intermetallic Pt2PdAl in P4/mbm; r²SCAN; main component Vzz of the EFG tensor at Pd -7.07 ×10²¹ V/m²; asymmetry parameter of the electric field gradient at Pd 0.00; abs(CQ) for Pd 113 MHz; highest Pd NQR frequency 33.9 MHz; main component Vzz of the EFG tensor at Al 3.36 ×10²¹ V/m²; asymmetry parameter of the electric field gradient at Al 0.31
BaSn4 in Cmcm; r²SCAN; main component Vzz of the EFG tensor at Ba -0.61 ×10²¹ V/m²; asymmetry parameter of the electric field gradient at Ba 0.03; abs(CQ) for Ba 3.49 MHz; highest Ba NQR frequency 1.74 MHz